{"formula": "TlAgSe", "sg": "P4/nmm", "xc": "DD-RSH-CAM with spin-orbit coupling", "calculated smallest vertical gap relative to the band gap Eg, both from DD-RSH-CAM [eV]": 0.43}
{"formula": "Cs2NaInCl6", "sg": "Fm-3m", "xc": "DD-RSH-CAM with spin-orbit coupling", "calculated smallest vertical gap relative to the band gap Eg, both from DD-RSH-CAM [eV]": 0.00}